{"compound": "a free-standing (111) film of 6 cation layers cut from polar orthorhombic (Pca21) HfO2", "system": "polar axis c, with 1 × (OH⁻ added on the positive face and H⁺ added on the negative face), doped with 2 La for Hf and 1 O vacancy per 45 Å² cell, dopants in the outermost cation layer at the polarization's positive face", "method": "LDA on r2SCAN+rVV10 geometries", "remark": "the same calculation in r2SCAN+rVV10 missed its lab check", "segregation energy from the film's middle (negative if favorable) [eV per La]": -1.487}